First-principles data

HfZrTi2Nb2N6 (C2) was studied in SCAN (remark: doubtful: it includes the strain energy of another functional's geometry), where its energy of mixing from ZrTiNbN3 and HfTiNbN3 in the Imm2 structure equals 0.309 meV/atom.